Simulation summary

We ran PBEsol on a (100)-oriented SnCuNi₂ surface in Ama2, No. 40 (slab thickness = 6.4 Å) and found that its mean nearest-neighbour (NN) spacing is 2.538 Å, its distance between the top and bottom atomic planes of the slab is 4.620 Å and its shortest interatomic distance is 2.488 Å.
When a (100)-oriented surface of HfTiO₄ (hafnium titanate) in P2₁, No. 4 (slab thickness = 4.9 Å) is calculated with PBE, the mean nearest-neighbour (NN) spacing is 1.918 Å, the distance between the top and bottom atomic planes of the slab is 4.163 Å and the shortest interatomic distance is 1.779 Å.
We ran PBE on the (110) surface of CoAuZn2 in P4/mmm (6.6 Å film) and found that its mean nearest-neighbour (NN) spacing is 2.564 Å, its distance between the top and bottom atomic planes of the slab is 4.589 Å and its shortest interatomic distance is 2.459 Å.
We ran PBEsol on a (100)-oriented Mg₃SSe₂ surface in I-4m2, No. 119 (slab thickness = 6.2 Å) and found that its mean nearest-neighbour (NN) spacing is 2.462 Å, its distance between the top and bottom atomic planes of the slab is 4.481 Å and its shortest interatomic distance is 2.384 Å.
We ran PBEsol on a (11-20)-oriented SnPbSSe surface in R3m, No. 160 (slab thickness = 8.4 Å) and found that its mean nearest-neighbour (NN) spacing is 2.692 Å, its distance between the top and bottom atomic planes of the slab is 6.472 Å and its shortest interatomic distance is 2.624 Å.
We ran PBE+D3(BJ) on a freestanding sheet of In₂TeSe in Cm, No. 8 (number of layers: 2) and found that its mean nearest-neighbour (NN) spacing is 2.726 Å, its height difference Δz between the highest and lowest atoms is 14.38 Å and its average interlayer spacing is 8.570 Å.
We ran r2SCAN on the (100) surface of Sr2TiSnO6 in I4/m (8.4 Å film) and found that its mean nearest-neighbour (NN) spacing is 2.043 Å, its distance between the top and bottom atomic planes of the slab is 7.834 Å and its shortest interatomic distance is 1.759 Å.
When a (100)-oriented PbSiO₄ surface in Pmn2₁, No. 31 (slab thickness = 6.0 Å) is calculated with LDA, the mean nearest-neighbour (NN) spacing is 1.791 Å, the distance between the top and bottom atomic planes of the slab is 6.071 Å and the shortest interatomic distance is 1.633 Å.